Simulation summary

Q: What does HSE06-D3(BJ)//r²SCAN+rVV10 give for the reaction O-H* + AlMe2(OiPr) → O-AlMe(OiPr)* + CH4 (first ligand exchange) on hydroxylated m-ZrO2(-111) with 4.5 bridging OH per nm² (1.33 nm² cell)?
A: The computed electronic gap of the thin slab model with its surface states prior to the reaction step is 5.54 eV, the E_HOMO (slab, vs. vacuum, before reaction) is -7.23 eV, the energy of the slab's lowest unoccupied state relative to the vacuum level before reaction is -1.68 eV, the computed thin-slab E_g at the TS including surface states is 4.55 eV, the computed thin-slab E_g including surface states after reaction and desorption of any gaseous byproduct is 5.49 eV and the slab HOMO energy vs. vacuum after reaction (any gas-phase product removed) is -7.16 eV.

Task: estimate the HSE06-D3(BJ)//r²SCAN+rVV10 result for the etch step Cl2(g) → Cl (on 1 O and 1 Zn) + Cl (on 2 Zn), with the surface's Zn-O formed, and Zn-O parted (Cl2 breaking its Cl-Cl bond) on clean wurtzite ZnO(10-10) surface (1.34 nm² cell).
Answer: computed thin-slab bandgap (before the etch step, surface states included) 2.51 eV, HOMO level of the slab before the etch step (E_vac = 0) -6.72 eV, slab LUMO energy vs. vacuum before the reaction step -4.21 eV, computed E_g of the thin slab at the TS, surface states included 2.52 eV and computed thin-slab band gap including surface states with the products adsorbed 2.53 eV

Q: What does HSE06-D3(BJ)//r²SCAN+rVV10 give for the etch step (*Si)2(*SiH)SiH + HCl(g) → (*Si)(*SiH)SiHCl + *SiH (HCl breaking the Si-Si back bond; doped with P; P in place of a subsurface Si, two bonds from the site) on (100) silicon with a 2×1 dimer reconstruction and every dimer atom singly H-terminated (1.18 nm² cell) (remark: a state is metallic, and so sensitive to the k-mesh; its electronic state is in doubt; its k-points omit Γ, so the gap may be too wide)?
A: The computed thin-slab bandgap (before the etch step, surface states included) is 0.00 eV.

Task: estimate the HSE06-D3(BJ)//r²SCAN+rVV10 result for the reaction O-SiH2Me* + O → O-SiH2(CH2)* + OH (hydrogen abstraction by a radical; following O-H* + SiH3Me → O-SiH2Me* + H2; the grafted Si is bonded to one O of the surface) on α-cristobalite SiO2(101) with 4.9 single silanols per nm² (1.63 nm² cell).
Answer: computed electronic gap of the thin slab model with its surface states prior to the reaction step 7.32 eV, E_HOMO (slab, vs. vacuum, before reaction) -8.61 eV, energy of the slab's lowest unoccupied state relative to the vacuum level before reaction -1.29 eV, computed thin-slab E_g including surface states after reaction and desorption of any gaseous byproduct 3.85 eV, slab HOMO energy vs. vacuum after reaction (any gas-phase product removed) -7.02 eV and vacuum-aligned lowest empty level of the slab after reaction and purge of any gaseous product -3.16 eV

Task: estimate the HSE06-D3(BJ)//r²SCAN+rVV10 result for the reaction N-SiH(NMe2)2* + N → N-Si(NMe2)2* + NH (hydrogen abstraction by a radical; following N-H* + SiH(NMe2)3 → N-SiH(NMe2)2* + HNMe2; the grafted Si is bonded to one NH of the surface) on β-Si3N4(0001) with 6.0 NH2 and 6.0 NH per nm² (1.50 nm² cell).
Answer: computed electronic gap of the thin slab model with its surface states prior to the reaction step 4.17 eV, E_HOMO (slab, vs. vacuum, before reaction) -5.00 eV, energy of the slab's lowest unoccupied state relative to the vacuum level before reaction -0.83 eV, computed thin-slab E_g at the TS including surface states 2.15 eV, computed thin-slab E_g including surface states after reaction and desorption of any gaseous byproduct 2.71 eV and slab HOMO energy vs. vacuum after reaction (any gas-phase product removed) -4.31 eV

Task: estimate the HSE06-D3(BJ)//r²SCAN+rVV10 result for the etch step Br2(g) → Br (on a further H) + Br (on the site's own Ge and its neighbour Ge), with the surface's Ge-Ge (the named bond) and Ge-H parted, which frees HBr (the first reaction of Br2 near the Ge-Ge dimer bond of (*Ge)2(*GeH)GeBr) on Ge(100)-(2×1), with one H on each dimer atom (1.28 nm² cell) (remark: its k-points omit Γ, so the gap may be too wide).
Answer: computed thin-slab bandgap (before the etch step, surface states included) 1.75 eV, HOMO level of the slab before the etch step (E_vac = 0) -5.41 eV, slab LUMO energy vs. vacuum before the reaction step -3.66 eV, computed E_g of the thin slab at the TS, surface states included 1.25 eV and computed thin-slab band gap including surface states with the products adsorbed 1.79 eV

Task: estimate the r²SCAN+rVV10 result for the etch step (*C)SiH3 → *CH + SiH2(g) (SiH2 leaving; once the site has reacted with 2 H2) on 4H-SiC(0001) surface with each topmost Si atom terminated by one H atom (0.98 nm² cell) (remark: may include the relief of strain in an etched pit; on the hexagonally stacked one of this polytype's two terraces).
Answer: computed band gap E_g of the thin slab after reaction (surface states included, any gas-phase product removed) 2.79 eV

Task: estimate the HSE06-D3(BJ)//r²SCAN+rVV10 result for the etch step (*Si)GeH3 → *SiH + GeH2(g) (GeH2 leaving; once the site has reacted with 2 H2) on Si0.5Ge0.5(100)-(2×1), with one H on each dimer atom (at the Ge that starts bonded to H at 1.53, H at 1.53, H at 1.54 and Si at 2.40 Å, whose 1.53 Å bond breaks, whose 2.40 Å bond breaks, 1.22 nm² cell) (remark: its k-points omit Γ, so the gap may be too wide; one random arrangement of the alloy).
Answer: computed thin-slab bandgap (before the etch step, surface states included) 2.21 eV, HOMO level of the slab before the etch step (E_vac = 0) -5.32 eV and slab LUMO energy vs. vacuum before the reaction step -3.11 eV

Q: What does HSE06-D3(BJ)//r²SCAN+rVV10 give for the etch step *AlCl + *OH + HF(g) → *AlCl-F + H2O(g) (HF turning OH into H2O) on chlorinated α-Al2O3(0001) surface with 5.1 terminal Cl/nm² and 5.1 bridging OH/nm² (1.37 nm² cell)?
A: The computed thin-slab bandgap (before the etch step, surface states included) is 6.88 eV, the HOMO level of the slab before the etch step (E_vac = 0) is -9.46 eV, the slab LUMO energy vs. vacuum before the reaction step is -2.58 eV, the computed band gap E_g of the thin slab after reaction (surface states included, any gas-phase product removed) is 6.84 eV, the slab HOMO energy vs. vacuum after reaction, with any gas-phase product removed is -9.47 eV and the lowest unoccupied eigenvalue of the reacted slab, referenced to the vacuum level, with no gas-phase products present is -2.64 eV.

Q: What does r²SCAN+rVV10 give for the reaction O-H* + SiBr4 → O-SiBr3* + HBr (first ligand exchange) on hydroxylated m-HfO2(-111) with 2.3 terminal and 2.3 bridging OH per nm² (1.31 nm² cell) (remark: other bonds change too)?
A: The computed thin-slab E_g including surface states after reaction and desorption of any gaseous byproduct is 4.61 eV.

Task: estimate the HSE06-D3(BJ)//r²SCAN+rVV10 result for the etch step *AlF2 + *N + HF(g) + HF(g) → *AlF2-F + *N-H + HF(g), where F is shared with Al (HF splitting its H-F bond over AlF2 and N, with a second HF as the proton's relay) on AlN(0001) with ¾ ML of F (1 ML = one per top Al) (1.00 nm² cell) (remark: one edge is a state of the slab's back; the polar slab has an unscreened field).
Answer: computed thin-slab bandgap (before the etch step, surface states included) 3.95 eV, HOMO level of the slab before the etch step (E_vac = 0) -9.03 eV and slab LUMO energy vs. vacuum before the reaction step -5.08 eV

Q: What does HSE06-D3(BJ)//r²SCAN+rVV10 give for the etch step PF3(g) → F (on 1 Ga) + PF2 (on 1 Ga and 1 N), with the surface's Ga-N formed, and Ga-N parted (PF3 breaking its P-F bond) on bare GaN(10-10) (0.99 nm² cell)?
A: The computed thin-slab bandgap (before the etch step, surface states included) is 2.82 eV, the HOMO level of the slab before the etch step (E_vac = 0) is -6.32 eV, the slab LUMO energy vs. vacuum before the reaction step is -3.50 eV and the computed thin-slab band gap including surface states with the products adsorbed is 2.96 eV.

Q: What does HSE06-D3(BJ)//r²SCAN+rVV10 give for the reaction PH3(g) + Cl* → PH2* + HCl(g) (exchange with a surface group; the molecule's H atom bonds to the surface group's Cl atom, and the rest of the molecule stays on the surface) at a surface Ga atom on otherwise clean GaP(110) (a neighbouring P bears H, 1.25 nm² cell) (remark: its k-points omit Γ, so the gap may be too wide)?
A: The computed electronic gap of the thin slab model with its surface states prior to the reaction step is 2.39 eV, the E_HOMO (slab, vs. vacuum, before reaction) is -6.27 eV, the energy of the slab's lowest unoccupied state relative to the vacuum level before reaction is -3.87 eV, the computed thin-slab E_g including surface states after reaction and desorption of any gaseous byproduct is 2.24 eV, the slab HOMO energy vs. vacuum after reaction (any gas-phase product removed) is -5.96 eV and the vacuum-aligned lowest empty level of the slab after reaction and purge of any gaseous product is -3.72 eV.